Compound  Symmetry  Theory  Result
TiSiAs  No. 129  r2SCAN  mean linear thermal expansion coefficient at 300 K within the full quasi-harmonic approximation (r2SCAN) 10.7 ppm/K; degree of cancellation of the positive thermal expansivity contribution by negative-γ phonon modes at T = 300 K (r2SCAN meta-GGA) 0.00 %; lowest linear thermal expansion coefficient in any direction at 300 K (r2SCAN) 8.5 ppm/K; r2SCAN linear thermal expansion coefficient (LTEC) along the direction of maximum expansion at 300 K 11.1 ppm/K
Ti4W8Au3  No. 139  r2SCAN  mean linear thermal expansion coefficient at 300 K within the full quasi-harmonic approximation (r2SCAN) 7.1 ppm/K; degree of cancellation of the positive thermal expansivity contribution by negative-γ phonon modes at T = 300 K (r2SCAN meta-GGA) 1 %